{"compound": "SnGe8Si3", "space_group": "C2", "system": "Pb substituting for Ge (site 4 of 5), 1 in 24", "method": "DFT-HSE06", "computed largest energy gap near the Fermi level [eV]": 0.752, "computed energy of the lowest unoccupied state relative to the highest occupied state [eV]": 0.752}
{"compound": "tetragonal ZnHgSe2", "space_group": "P-4m2, #115", "system": "neutral point defect V_Se, 32-atom cell, from the pure elements", "method": "r²SCAN+D3(BJ)-ATM", "remark": "doubtful: it includes the strain energy of another functional's geometry", "energy of formation [eV]": 1.98}
{"compound": "Rh3Ir", "system": "(111)-oriented slab, about 11 Å thick", "method": "DFT (LDA)", "computed electronic band gap [eV]": 0.00}
{"compound": "H4MnO2Br2", "space_group": "C2/m", "system": "neutral H vacancy, 36-atom cell, from the pure elements", "method": "optB88-vdW", "remark": "not the ground state; doubtful: it includes the strain energy of another functional's geometry", "energy of formation [eV]": 1.21}
{"compound": "MgSc6HfO12", "space_group": "C2", "method": "DFT (LDA)", "computed largest energy gap near the Fermi level [eV]": 3.735, "computed energy of the lowest unoccupied state relative to the highest occupied state [eV]": 3.735}
{"compound": "C2N2H5Cl", "space_group": "Cmc21", "system": "sheet, 1 layer", "method": "HSE06+D3", "vertical distance between the top and bottom atoms [Å]": 2.826, "a [Å]": 5.309, "unit-cell edge length b [Å]": 8.876}
{"compound": "cubic LaOH", "space_group": "F-43m, #216", "method": "DFT-PBEsol", "formation energy from the elements [eV per atom]": -2.24}
{"compound": "CuInSiO4", "space_group": "Imma", "system": "Al substituting for Si, 1 in 6", "method": "SevenNet-0 (machine-learned potential)", "energy of substitution [eV]": -0.06}
{"compound": "triclinic Al3Ga2InSb2P4", "space_group": "P1, #1", "method": "DFT-PBEsol", "m_h* (harmonic average over directions) [mₑ]": 0.287, "alloy formation enthalpy from the R3 parent compounds InGa2Al3Sb6 and InGa2Al3P6 [meV atom⁻¹]": 36.42}
{"compound": "CoMo4Ta5", "system": "(110)-oriented slab, about 9 Å thick", "method": "DFT-r2SCAN", "density of states N(E) averaged over approximately E_F ± 0.2 eV [states/eV per atom]": 0.781}
{"compound": "hexagonal GaV2C", "space_group": "P6_3/mmc, #194", "method": "PBEsol+DMFT", "highest long-lived on-site d-electron moment in the paramagnetic (PM) phase [μ_B]": 0.147, "highest instantaneous on-site magnetic moment of the d electrons [μ_B]": 1.794}
{"compound": "tetragonal AlW", "space_group": "P4/nmm, #129", "method": "PET-OMAD-S (machine-learned potential)", "formation energy from the elements [eV per atom]": -0.09}
{"compound": "trigonal AlGa3PAs3", "space_group": "P3m1, #156", "system": "(11-20) slab, 5.9 Å film", "method": "DFT-HSE06", "computed electronic band gap [eV]": 1.56}
{"compound": "trigonal TiHfAsP", "space_group": "P-3m1, #164", "system": "(11-20) slab, 5.4 Å film", "method": "rev-vdW-DF2", "density of states N(E) averaged over approximately E_F ± 0.2 eV [states/eV per atom]": 0.490}
{"compound": "Ba6NO3F2", "space_group": "C2/m", "system": "(010) surface, 5.9 Å film", "method": "vdW-DF-C09", "remark": "doubtful: it includes the strain energy of another functional's geometry", "surface energy γ [J/m²]": 0.85}
{"compound": "orthorhombic BiAl2SbO8", "space_group": "Cmmm, #65", "system": "neutral point defect Sb_Al, 24-atom cell", "method": "DFT-r2SCAN", "computed energy of the lowest unoccupied state relative to the highest occupied state [eV]": 0.000}
{"compound": "monoclinic InHg2SrSb", "space_group": "C2/m, #12", "method": "LDA (VWN)", "density of states N(E) averaged over approximately E_F ± 0.4 eV [states/eV per atom]": 0.301}
{"compound": "triclinic Sn3Ge9Si2", "space_group": "P1, #1", "system": "neutral point defect V_Ge (site 8 of 9), 28-atom cell, from the pure elements", "method": "DFT-PBEsol", "energy of formation [eV]": 1.50}
{"compound": "Ge3As2P", "space_group": "C2/m", "system": "sheet, 2 layers", "method": "vdW-DF2", "CBM depth below vacuum [eV]": 4.27}
{"compound": "rhombohedral Zn7S6Se", "space_group": "R3m, #160", "system": "neutral point defect V_Zn (site 2 of 7), 42-atom cell", "method": "DFT-HSE06", "remark": "doubtful: the moment doesn't fit the electron count, so bands are partly filled on this k-mesh", "computed largest energy gap near the Fermi level [eV]": 2.489, "computed energy of the lowest unoccupied state relative to the highest occupied state [eV]": 0.000, "cell spin magnetic moment [μ_B]": 1, "largest single-site spin moment (m_max) [μ_B]": 0.333}
{"compound": "monoclinic AgLaBaS3", "space_group": "P2_1/m, #11", "system": "(010) slab, 6.4 Å film", "method": "DFT-PBEsol", "CBM depth below vacuum [eV]": 2.86}
{"compound": "La2YNi2B2N3", "space_group": "I4/mmm", "method": "DFT (LDA)", "density of states N(E) averaged over approximately E_F ± 0.2 eV [states/eV per atom]": 0.450}
{"compound": "orthorhombic Ni5Ge", "space_group": "Cmmm, #65", "system": "(010) slab, 15.5 Å film", "method": "DFT-r2SCAN", "remark": "doubtful", "vacuum work function [eV]": 4.90}
{"compound": "trigonal PtZrS3Te", "space_group": "P3m1, #156", "system": "neutral point defect V_Zr, 24-atom cell", "method": "r²SCAN+rVV10", "mean outward relaxation of the nearest neighbours around the defect [Å]": 0.083, "largest displacement magnitude among host-lattice atoms [Å]": 0.632}
{"compound": "Sc4Ag2InAl", "space_group": "R-3m", "system": "(10-10) surface, 4.2 Å film", "method": "DFT-PBEsol", "computed electronic band gap [eV]": 0.00}
{"compound": "La4SbSe3", "space_group": "Pmmm", "system": "Cl substituting for Se (site 2 of 2), 1 in 12", "method": "DFT-PBEsol", "density of states N(E) averaged over approximately E_F ± 0.4 eV [states/eV per atom]": 0.590}
{"compound": "monoclinic PbCGe2Si6", "space_group": "Cm, #8", "method": "DFT-r2SCAN", "volume per atom [Å3/atom]": 19.6}
{"compound": "triclinic SnSi3", "space_group": "P1, #1", "method": "DFT-HSE06", "strong-absorption onset (α = 10 μm⁻¹) [eV]": 1.868, "optical reflectivity at a wavelength of 589 nm [%]": 53.50, "refractive index at 589 nm": 6.097, "extinction coefficient k at 589 nm": 1.442, "refractive index at 193 nm": 1.019, "extinction coefficient k at 193 nm": 2.761}
{"compound": "cubic CuNaK2F6", "space_group": "Fm-3m, #225", "system": "point defect O_F, 16.7% O", "method": "DFT-HSE06", "remark": "doubtful", "computed largest energy gap near the Fermi level [eV]": 4.801, "cell spin magnetic moment [μ_B]": 1, "largest single-site spin moment (m_max) [μ_B]": 1.078}
{"compound": "cubic AlNiGe", "space_group": "F-43m, #216", "system": "point defect Co_Ni, 1 in 8", "method": "vdW-DF-cx", "remark": "doubtful: it includes the strain energy of another functional's geometry", "energy of substitution [eV]": 0.34}
{"compound": "Y3AlC3", "space_group": "Pmma", "system": "O substituting for C (next to 1 Al), 1 in 12", "method": "DFT (LDA)", "remark": "doubtful: it includes the strain energy of another functional's geometry", "energy of substitution [eV]": -5.24}
{"compound": "hexagonal PtBa", "space_group": "P6_3/mmc, #194", "system": "point defect Al_Pt, 25% Al", "method": "rSCAN", "remark": "doubtful", "cell spin magnetic moment [μ_B]": 0.223, "largest single-site spin moment (m_max) [μ_B]": 0.022}